DFT results

PBEsol (partly with r2SCAN force constants) + T-matrix and Boltzmann transport gives Mn on Si's site in 3C-SiC (space group F-43m) (charge +1, 2 unpaired electrons, no free-carrier scattering, 1e20 defects/cm³) (remark: the same calculation in r2SCAN missed its lab check on dopants that give free carriers; the defect's scattering is probably a little low; leaves out scattering by the defect's spin or reorientation; from a small supercell, whose images affect the defect strongly) a mode-averaged phonon-defect scattering rate at ν = 2 THz of 0.16 ns⁻¹, a mode-averaged phonon-defect scattering rate at ν = 3 THz of 0.95 ns⁻¹, a mode-averaged phonon-defect scattering rate at ν = 4 THz of 4.1 ns⁻¹, a mode-averaged phonon-defect scattering rate at ν = 6 THz of 110 ns⁻¹, a mode-averaged phonon-defect scattering rate at ν = 8 THz of 110 ns⁻¹ and a mode-averaged phonon-defect scattering rate at ν = 12 THz of 75 ns⁻¹.